DFT results

Compound & Case & Functional & Remark & Result \\
\hline
Ca-doped SrTiO3 perovskite (4 Ca replacing Sr per 8 f.u.) & one quasi-random cell, (111) film at -2% biaxial strain, space group P1 & DD-PBE0 on r²SCAN+rVV10 geometries & not checked against measurements & calculated bandgap energy 3.6 eV \\
amorphous SiO2 with 4.1 OH/nm² & reaction O-H* + O-GeF3* → (O)2GeF2* + HF (later ligand exchange; following O-H* + GeF4 → O-GeF3* + HF; the grafted Ge is bonded to one O and one OH of the surface), 1.45 nm² cell & r²SCAN+rVV10 & this method missed its lab check on barriers; one patch of a glass that a learned potential made & energy barrier 0.94 eV; reverse reaction barrier relative to the adsorbed product state 0.47 eV \\